First-principles data

| Crystal | Symmetry | Functional | Result |
|---|---|---|---|
| KHg(HF2)F4 | P-1, triclinic | r2SCAN shifted to the HSE06 gap | computed absorption onset relative to the band gap 0.47 eV; photon energy at which the direct absorption coefficient reaches 10 μm⁻¹ 4.64 eV; direct contribution to the absorption coefficient at 589 nm 0.00 per μm; η_max of an ideal 0.5 μm thick solar cell (direct transitions only) 4.1 % |
| C2H5ClZn | Pbca | r2SCAN+rVV10 | minimum C–H interatomic distance 1.09 Å; minimum Zn–C interatomic distance 1.94 Å; minimum Zn–Cl interatomic distance 2.32 Å |
| Ti2Ni3Cu2 | C2/m, monoclinic | DFT (r2SCAN) | unscreened Drude plasma frequency ħω_p 3.37 eV; smallest principal Drude plasma energy ħω_p 2.72 eV; lowest volume plasmon energy E_p 13.03 eV; total solar absorptance of an opaque surface 43 %; visible light transmission (VLT) through a 10 nm film 14 %; hyperbolic spectral bandwidth Δ(ħω) 0.00 eV |
| C11H8F7N2O3PS | Pc, monoclinic | r2SCAN+rVV10 | EFG tensor eigenvalue V_zz for P -5.41 ×10²¹ V/m²; η of the EFG at P 0.10; EFG tensor eigenvalue V_zz for S 2.90 ×10²¹ V/m²; η of the EFG at S 0.21; magnitude of e²qQ/h at the S site 4.86 MHz; highest S NQR frequency 2.45 MHz |
| GdGeSbO6 | P312 | DFT (r2SCAN) | ⟨V_Bader⟩(Gd) 15.0 Å^3; ⟨V_Bader⟩(Ge) 6.1 Å^3; ⟨V_Bader⟩(Sb) 8.8 Å^3; ⟨V_Bader⟩(O) 13.7 Å^3 |
| YMg3Pd2 | Immm, orthorhombic | DFT (r2SCAN) | Re(ε) at 633 nm -11; optical dielectric constant (imaginary part, 633 nm) 14 |
| SrSnVO5 | C2/c, monoclinic | r2SCAN+U | mean atomic volume 13.8 Å3/atom |
| La12Ni6Si | Im-3, cubic | DFT (r2SCAN) | Si 3p electron count per atom (filled states) 3.0; occupied Si 3p band center relative to the Fermi level -1.78 eV |
| SrAg8Al4 | I4/mmm | DFT (r2SCAN) | Ag 4d electron count per atom (filled states) 9.8; occupied Ag 4d band center relative to the Fermi level -5.29 eV; Al 3p electron count per atom (filled states) 2.8; occupied Al 3p band center relative to the Fermi level -3.33 eV |
| SrCrF5 | P2_12_12_1, orthorhombic | r2SCAN+U | mean Cr spin magnetic moment including the spin polarization it induces 3 μB |
| Ca3Pt2As4 | C2/m | DFT (r2SCAN) | D(E_F) 0.34 per eV per atom |
| YNiRh2B | P4/mmm, tetragonal | DFT (r2SCAN) | computed band gap E_g 0.00 eV |
| Y2HfPt3Si4 | P-4m2 | DFT (r2SCAN) | C_abs/V of a small sphere in water (400–700 nm) 16 μm²/μm³; C_abs/V of a small sphere in water (700–1350 nm) 6.0 μm²/μm³ |
| Na2Cd2O3 | P2_1/c, monoclinic | r2SCAN + spin-orbit coupling | VB spin splitting 0.00 meV; k-linear spin-splitting coefficient of the valence band 0.00 eV Å; magnitude of the conduction-band spin splitting 0.00 meV; coefficient α of the linear-in-k spin splitting in the conduction band 0.00 eV Å |
| Ba6N3Br2Cl | C2/m, monoclinic | r2SCAN+rVV10 | minimum Ba–N interatomic distance 2.76 Å; minimum Ba–Cl interatomic distance 3.36 Å; minimum Ba–Br interatomic distance 3.38 Å |
| Sn3AsP2 | I4/mmm, tetragonal | DFT (r2SCAN) | occupied As 4p band center relative to the Fermi level -3.47 eV; P 3p electron count per atom (filled states) 3.7; occupied P 3p band center relative to the Fermi level -3.40 eV |
| RbK2BiCl6 | R3 | hybrid DFT (HSE06) | computed band gap E_g 5.22 eV |
| AuCr2Se4 | Fd-3m, cubic | DFT (r2SCAN) | shear modulus of elasticity 18.5 GPa; Young's modulus 51.6 GPa; Poisson's ratio 0.39; volumetric mass density 6.82 g/cm3; modulus of hydrostatic compression 79.7 GPa; elastic anisotropy index Aᵁ 0.33 |
| Mn2Al9 | P21/c | DFT (r2SCAN) | 3d-projected local density of states at the Fermi level per eV per manganese atom 1.04; 3p-projected local density of states at the Fermi level per eV per aluminum atom 0.22 |
| USn3 | Pm-3m, cubic | DFT (r2SCAN) | unscreened Drude plasma frequency ħω_p 5.66 eV; −ε′/ε″ (633 nm) 0.43; total solar absorptance of an opaque surface 30 %; visible light transmission (VLT) through a 10 nm film 17 %; absorptive part ε_2 of the interband dielectric function averaged from 800 to 2500 nm 48 |
| Pb2MnPuO6 | C2/m | r2SCAN+U | Pu 6d electron count per atom (filled states) 1.6; occupied Pu 6d band center relative to the valence band maximum -4.51 eV; Pu 5f electron count per atom (filled states) 4.9; occupied Pu 5f band center relative to the valence band maximum -1.65 eV; O 2p electron count per atom (filled states) 4.8; occupied O 2p band center relative to the valence band maximum -2.87 eV |
| FePt4Zn3 | Pmma | DFT (r2SCAN) | mean atomic volume 14.2 Å3/atom |
| cubic trisodium bismuthide | - | r2SCAN+rVV10 | energy separation between the two highest valence bands 0.00 eV |
| Y3RhIn2Al3 | P-62m, hexagonal | DFT (r2SCAN) | In 5p electron count per atom (filled states) 2.4; occupied In 5p band center relative to the Fermi level -2.05 eV; Al 3p electron count per atom (filled states) 2.2; occupied Al 3p band center relative to the Fermi level -2.81 eV |
| CdCrSnS4 | Imma, orthorhombic | DFT (r2SCAN) | average Cd Bader charge 0.95 e; average Cr Bader charge 1.40 e; average Sn Bader charge 1.43 e; average S Bader charge -0.95 e |
| KLu(SO4)2 | R-3, rhombohedral | DFT (r2SCAN) | EFG tensor eigenvalue V_zz for K 1.57 ×10²¹ V/m²; η of the EFG at K 0.00; magnitude of e²qQ/h at the K site 2.29 MHz; highest K NQR frequency 1.15 MHz; EFG tensor eigenvalue V_zz for Lu -4.27 ×10²¹ V/m²; η of the EFG at Lu 0.00 |
| ScMo2Al | P4mm | DFT (r2SCAN) | magnitude of e²qQ/h at the Al site 2.52 MHz; highest Al NQR frequency 0.755 MHz |
| Ba4Pd | I4/mmm | r2SCAN+rVV10 | plasma energy 1.99 eV; Fermi velocity v_F (rms) 3.69 ×10⁵ m/s; λ × ρ_0 48.1 ×10⁻¹⁶ Ω m²; plasma frequency along the direction where it is lowest 1.79 eV; largest principal plasma frequency 2.34 eV; best-axis ρλ 34.2 ×10⁻¹⁶ Ω m² |
| Ni4PdCu7 | P-1, triclinic | DFT (r2SCAN) | ⟨V_Bader⟩(Ni) 11.3 Å^3; ⟨V_Bader⟩(Pd) 14.9 Å^3; ⟨V_Bader⟩(Cu) 11.0 Å^3 |
| RbNa2NpI6 | R3, rhombohedral | r2SCAN+rVV10 | in-plane (ab) hole effective mass 31 m0; effective hole mass along the crystallographic c axis 5.9 m0 |
| ZnGe2F6 | C2/c | DFT (r2SCAN) | computed minimum direct energy gap 4.63 eV |
| V6GaAs | Pm-3 | DFT (r2SCAN) | plasma energy 3.38 eV; Fermi velocity v_F (rms) 2.13 ×10⁵ m/s; λ × ρ_0 10.0 ×10⁻¹⁶ Ω m²; charge-current spin polarization P_j -14 % |